Computed values

Compound  Space group  System  Method  N(E) within ~0.4 eV of E<sub>F</sub> [states/eV per atom]  Total energy per atom referenced to zero strain [meV per atom]  Average in-plane normal stress (+ tensile, − compressive) [GPa]
FeSi5  I4/mcm  -1% biaxial strain in the (001) plane  MS-PBEl  0.469  2.737  -3.458